Computed values

cubic Ta2CrFe intermetallic [Fm-3m], +2% biaxial strain in the (001) plane by HSE06 hybrid DFT → calculated VBM–CBM gap 0.00 eV
tetragonal Ba4Hf3PbO12 (barium hafnium lead oxide) [P4/mmm] by M06-2X → calculated VBM–CBM gap 5.48 eV
orthorhombic TaRu3RhAl3 intermetallic [Amm2] by BLYP → calculated VBM–CBM gap 0.00 eV
rhombohedral yttrium sulfide [R-3], on the lattice of Sc2S3 by r2SCAN+rVV10 → calculated VBM–CBM gap 2.05 eV [lab value: unstrained Y2S3 (monoclinic, P21/m): band gap = 2.58 eV]